| Compound | Space group | Functional | Energy above hull (E_hull) [meV/atom] | E_coh per atom [eV/atom] | Mass per unit volume [g/cm^3] |
|---|---|---|---|---|---|
| Cs2NaSc3F12 | #166 | DFT (r2SCAN) | 22 | 5.27 | 3.34 |